Simulation summary

the gas-phase reaction HN(CH3)2 + Si(OCH3)(OSiH3)3 → CH3OH + Si(OSiH3)3(N(CH3)2) (second reactant: a molecular model of a methoxy group; surface modeled: silica) was studied in ωB97X-D3(BJ), where its ΔS$_{rxn}$ at 298 K and 1 bar equals -12.1 J/(mol K) and its zero-point vibrational energy contribution to the heat of reaction equals -2.5 kJ mol⁻¹.
oxygen atom transfer between CuCl and N$_{2}$O to give CuOCl and N$_{2}$ in the gas phase was studied in ωB97X-D3(BJ), where its ΔS$_{rxn}$ at 298 K and 1 bar equals 14.1 J/(mol K) and its zero-point vibrational energy contribution to the heat of reaction equals -9.4 kJ mol⁻¹.